First-principles data

With LAK on r²SCAN geometries, we obtain for an In atom (bonded to 5 O; to 6 O without the defect; 2.49 Å from the defect) at an O vacancy (charge 0; the missing O was bonded to 3 In and 1 Zn; nearest metals In at 1.7 Å, Zn at 2.0 Å, In at 2.5 Å, In at 2.9 Å and In at 2.9 Å) in low-density amorphous InGaZnO₄ (5.53 g/cm³) (remark: such values missed their lab check, which had only other elements; a learned potential made the glass) an indium-115 quadrupolar coupling C_Q of 216 MHz.